hexagonal BaPtZn (#187) / r2SCAN meta-GGA / phonon-induced electrical resistivity parallel to the basal plane at 300 K 15.25 μΩ cm / ρ_ph(300 K) along c 32.46 μΩ cm / λ_e-ph 0.231 / mean free path l_e of conduction electrons at 300 K 13.76 nm
trigonal TaAlSi (#153) / DFT (PBEsol) / phonon-induced electrical resistivity parallel to the basal plane at 300 K 28.95 μΩ cm / ρ_ph(300 K) along c 40.42 μΩ cm / λ_e-ph 0.436 / mean free path l_e of conduction electrons at 300 K 7.025 nm
tetragonal AgLa₂Zn₃Al₄ (#115) / r2SCAN meta-GGA / phonon-induced electrical resistivity parallel to the basal plane at 300 K 16.57 μΩ cm / ρ_ph(300 K) along c 23.45 μΩ cm / λ_e-ph 0.316 / mean free path l_e of conduction electrons at 300 K 9.428 nm
rhombohedral Sc₂CS (#166), same cell size and shape as Sc₂NS / DFT (PBEsol) / phonon-induced electrical resistivity parallel to the basal plane at 300 K 22.14 μΩ cm / ρ_ph(300 K) along c 26.84 μΩ cm / λ_e-ph 0.123 / mean free path l_e of conduction electrons at 300 K 25.91 nm
PdNi2Al3 (P4/mmm) / DFT (PBEsol) / phonon-induced electrical resistivity parallel to the basal plane at 300 K 7.139 μΩ cm / ρ_ph(300 K) along c 8.423 μΩ cm / λ_e-ph 0.337 / mean free path l_e of conduction electrons at 300 K 14.70 nm
trigonal MgZnInSn (#156) / r2SCAN meta-GGA / phonon-induced electrical resistivity parallel to the basal plane at 300 K 28.26 μΩ cm / ρ_ph(300 K) along c 18.07 μΩ cm / λ_e-ph 0.872 / mean free path l_e of conduction electrons at 300 K 5.574 nm
Ti2TaZrN4 (I4/mmm), on the lattice of Ti2TaNbN4 / r2SCAN meta-GGA / phonon-induced electrical resistivity parallel to the basal plane at 300 K 26.93 μΩ cm / ρ_ph(300 K) along c 24.65 μΩ cm / λ_e-ph 1.331 / mean free path l_e of conduction electrons at 300 K 2.256 nm
hexagonal HfNbCN (#187) / r2SCAN meta-GGA / phonon-induced electrical resistivity parallel to the basal plane at 300 K 35.00 μΩ cm / ρ_ph(300 K) along c 36.66 μΩ cm / λ_e-ph 0.262 / mean free path l_e of conduction electrons at 300 K 10.93 nm
hexagonal Ti₃IrAgIn₃ (#174) / DFT (PBEsol) (remark: doubtful) / phonon-induced electrical resistivity parallel to the basal plane at 300 K 139.0 μΩ cm / ρ_ph(300 K) along c 167.9 μΩ cm / λ_e-ph 0.334 / mean free path l_e of conduction electrons at 300 K 3.739 nm
hexagonal Pd₆Ge₂Si (#189), same cell size and shape as Ni₆Ge₂Si / DFT (PBEsol) / phonon-induced electrical resistivity parallel to the basal plane at 300 K 9.122 μΩ cm / ρ_ph(300 K) along c 6.367 μΩ cm / λ_e-ph 0.191 / mean free path l_e of conduction electrons at 300 K 20.33 nm
tetragonal Zr₂PdAuCu₂In₂ (#115), same cell size and shape as Zr₂PdNiCu₂In₂ / r2SCAN meta-GGA / phonon-induced electrical resistivity parallel to the basal plane at 300 K 17.02 μΩ cm / ρ_ph(300 K) along c 18.60 μΩ cm / λ_e-ph 0.226 / mean free path l_e of conduction electrons at 300 K 12.32 nm
tetragonal MgAu₂Al (#123) / r2SCAN meta-GGA / phonon-induced electrical resistivity parallel to the basal plane at 300 K 9.335 μΩ cm / ρ_ph(300 K) along c 12.10 μΩ cm / λ_e-ph 0.563 / mean free path l_e of conduction electrons at 300 K 11.38 nm